- a-SiO2 with 4.1 surface OH sites per nm², etch step (*O)2SiCl2 + HF(g) → (*O)SiCl2F + *OH (HF breaking the Si-O back bond; once the site has reacted with 1 HCl), fourfold-coordinated Si, initially 1.60/1.61 Å from its O neighbors and 2.02/2.04 Å from its Cl neighbors, 1.61 Å bond dissociates, 1.45 nm² simulation cell: r²SCAN+rVV10 (remark: one patch of a glass that a learned potential made; one site of one small amorphous model; the surface is metastable, as it has a lower form) highest occupied level of the slab relative to the vacuum level before reaction -7.97 eV, energy of the lowest unoccupied state of the initial slab, referenced to vacuum -1.63 eV, change in outward dipole moment per cell from the initial surface to the transition state -0.03 e Å
- a-In–Ga–Zn–O with cation ratio In:Ga:Zn = 1:3:6, O atom (neighbours Ga at 1.81 Å (which has 4 O), Zn at 2.03 Å (5 O), Zn at 2.03 Å (5 O), In at 2.49 Å (6 O)), undefected host, quenched structure no. 4: HSE06 ΔSCF on r²SCAN geometries (remark: not checked against measurements; a learned potential made the glass) O 1s core-level binding energy shift relative to the O average in the defect-free film -0.26 eV
- C15 Al2Sr, r2SCAN-optimized geometry: LAK + Boltzmann transport with a constant mean free path (remark: the same calculation in r2SCAN missed its lab check) apparent charge-carrier density from the modulus of the mean Hall constant at 295 K 1.56 ×10²² cm⁻³, ratio of Hall mobility to mean free path (in nm) at 295 K 3.01 cm²/Vs
- AlRu [Pm-3m, cubic], vacancy-assisted zinc migration, at an Al lattice site with a paired Al vacancy, rich limits bounded by the pure elements or by spontaneously forming vacancies, no competing compounds included: RPBE on r²SCAN geometries (remark: the same calculation in r2SCAN missed its lab check; a structure wasn't relaxed in its final electronic state; an upper bound; the vacancy wasn't relaxed in its final electronic state; diffusion in real samples may be far faster) Ru-rich activation energy for diffusion via equilibrium vacancies 5.08 eV, Al-rich activation energy for diffusion via equilibrium vacancies 6.35 eV
- Al [Fm-3m, cubic], interstitial nitrogen, in equilibrium with N2 at 1 bar, compound phases excluded: r²SCAN+rVV10 on rescaled r²SCAN geometries (remark: the same calculation in r2SCAN missed its lab check on heats of solution; beyond the dilute limit, so only a formal value) log10 of the equilibrium concentration of dissolved N in atoms per host atom at 100 °C 8.0, log10 of the equilibrium concentration of dissolved N in atoms per host atom at 400 °C 2.5, log10 of the equilibrium concentration of dissolved N in atoms per host atom at 800 °C 0.0
- gaseous SeBr3, name: selenium tribromide: B2GP-PLYP-D3(BJ)//ωB97X-D3(BJ) (remark: not checked against measurements) ionisation energy (vertical) 8.86 eV, adiabatic ionization potential 7.87 eV, vertical electron affinity (VEA) 3.02 eV, adiabatic EA 3.90 eV, first VDE of the corresponding monoanion 4.14 eV
- bare Mo(110) surface, Cl atom (in AlCl; bonded to Al) of reacted AlCl3 (split into AlCl (on Mo) and 2 × Cl (on Mo)), surface coverage 0.89 nm⁻²: r²SCAN ΔSCF on r²SCAN+rVV10 geometries (remark: its lab check passed, but had no case like this; other products may be lower; a charge-transfer final state, so the main line may lie higher) EB(Cl 2p3/2) (EF = 0, calibrated to one experimental line) 198.71 eV
- P substituting for Mo at the (112)[1-10] symmetric tilt grain boundary in C11b MoSi2, one solute atom per 0.82 nm²: RPBE (remark: not checked against measurements; the solute relaxes over 1 Å off that site) segregation energy at the most stable site, relative to a substitutional site in bulk MoSi2 (negative = favorable segregation) -2.28 eV
- YSi [Cmcm, orthorhombic], random vacancies on the Y sublattice, Y-site fraction 12%, overall site fraction 6.2/100: r²SCAN on PBEsol geometries density of states at the Fermi level 0.48 states/(eV atom)
- Co(NO)* ⟶ Co* + NO* dissociation on the mixed Al/Co-terminated (110) facet of CoAl: harmonic transition-state theory on r²SCAN+rVV10//rev-vdW-DF2 (remark: the same calculation in rev-vdW-DF2 missed its lab check on barriers; the energy of spin polarization is rev-vdW-DF2's; the program warned about an electronic state; the saddle has no imaginary mode on a rigid slab; may be too high, as its change with spin is borrowed; an earlier saddle may be higher; the slab's lower magnetic state isn't used) 300 °C reverse rate constant per site at unit coverages, log10(k/s⁻¹) 10.4
- Al,Ce-codoped polar orthorhombic (Pca2_1) HfO2 with Al on 12.5% and Ce on 6.25% of the cation sites and compensating vacancies on 3.12% of the O sites, zero stress, one Hf26Al4Ce2O62 SQS supercell, best unconstrained minimum-energy path found for switching 32 f.u.: LDA (remark: not checked against measurements; the path passes a structure below both polar states) energy barrier to polarisation reversal, ΔEb 13.7 meV per formula unit
- 2H-WS2 [P63/mmc], interstitial H, 2H polytype, at the measured lattice, charge -1, Cs symmetry, local vibrational mode: the highest of 4, mainly a stretch of S-H: GGA-PBEsol (remark: rough, as the stretch pulls hard on its neighbours) harmonic wavenumber 1120 cm⁻¹